{"formula": "SrCaCo2O4", "sg": "P4/mmm", "case": "1 + 1 superlattice", "xc": "rigid-ion Morse (force field)", "remark": "doubtful: it relaxed to a cell whose proportions differ from the given one's by over 8%", "stiffness matrix element C44 [GPa]": 15.15}
{"formula": "tetragonal Al2AsP", "sg": "P-4m2, tetragonal", "xc": "PBE", "reciprocal of the direction-averaged inverse hole effective mass [m₀]": 0.291}
{"formula": "MnPdNi2", "sg": "I-4m2", "xc": "PBEsol", "remark": "not the ground state", "highest spin magnetic moment among all atomic sites [μ_B]": 3.315}
{"formula": "fcc Ca", "sg": "Fm-3m", "xc": "PBEsol", "average DOS within approximately ±0.4 eV of the Fermi level [states/eV per atom]": 1.195, "direction-averaged ωp [eV]": 4.075, "⟨ρλ⟩ (orientational average) [10⁻¹⁶ Ω m²]": 11.93}